Computed values

formula; space group; system; functional; remark; result
cubic SrS (strontium sulphide); Fm-3m, No. 225; constrained to the CaS lattice; revPBE; -; directional harmonic mean hole mass ⟨1/mh*⟩⁻¹ 0.495 mₑ
cubic lithium cobalt germanide (LiCo2Ge); Fm-3m, No. 225; -; r²SCAN; doubtful; formation energy from the elements -0.12 eV atom⁻¹
ZnSiN2; P3m1; +2% biaxial strain in the (0001) plane; mBJ; -; CBM effective mass 0.29 mₑ
tetragonal ordered Ta0.5Nb0.5C; P-4m2, No. 115; -; r²SCAN; -; elastic Debye temperature θD 427.6 K
cubic barium magnesium sulfide (BaMg3S4); Pm-3m, No. 221; -; r²SCAN; doubtful: it includes the strain energy of another functional's geometry; ΔE_mix vs. Fm-3m MgS and Fm-3m BaS 382.7 meV per atom
calcite CaCO3; R-3c; -; PW91; -; calculated smallest direct gap 5.174 eV
TiTaCN; P4/mmm; on the lattice of HfTaCN; PBEsol; -; "density of states within about 0.2 eV of the Fermi energy 0.403 states/eV per atom; average band velocity magnitude at EF 7.053 10⁵ m/s"
trigonal intermetallic InAuAgSn; P3m1, No. 156; -; PBE; -; volume per atom 23.5 Å^3/atom
B2 rhodium aluminide; -; at 3 gigapascals; AM05; -; volume per atom 12.9 Å^3/atom
AuCu3-type Ga3Sc; -; -; PET-OMAD-S (machine-learned potential); -; formation energy from the elements -0.55 eV atom⁻¹
trigonal strontium gallium tin hydride (SrGaSnH); P3m1, No. 156; uniaxial strain ε = +1.5% along [0001]; r²SCAN; -; "strain energy 0.753 meV per atom; uniaxial normal stress (compression negative) 0.794 GPa"
trigonal GaBNP; P3m1, No. 156; -; PBEsol; -; incompressibility 167 GPa